Simulation summary

1. O₇Sc₂SiTi (space group Cm, no. 8): DFT-PBEsol calculated lowest direct bandgap 4.014 eV
2. Hf₂N₆NbTi₃ (space group C2/m, no. 12), (001) biaxial strain, ε∥ = +2%, ε⊥ = 0: DFT-PBEsol electronic density of states near the Fermi level (within about 0.4 eV) 0.429 states/eV per atom, E_strain 17.31 meV/atom, mean in-plane stress σ∥ (positive = tensile) 13.10 GPa